Computed values

- bare TiN(100) versus amorphous Si3N4 with 4.3 NH2 and 4.3 NH per nm², initial uptake of bis(ethylcyclopentadienyl)ruthenium after the inhibitor 3-hexyne (100 Pa; a layer with a one-molecule gap in each cell wherever it stays), precursor at 10 Pa: transition-state theory on r2SCAN+rVV10 (no better than guessing on published processes) (remark: this method missed its lab check on sticking probabilities; first steps on ideal surfaces, not a film's selectivity; one patch of a glass that a learned potential made; the slab has a lower form; this approach missed its lab check on selectivity; uptake on Si3N4 is rough; uptake on TiN(100) is rough) log10 of the uptake rate on TiN(100) over that on Si3N4 (150 °C) 10.9, log10 of the uptake rate on TiN(100) over that on Si3N4 (250 °C) 8.9, log10 of the uptake rate on TiN(100) over that on Si3N4 (350 °C) 7.6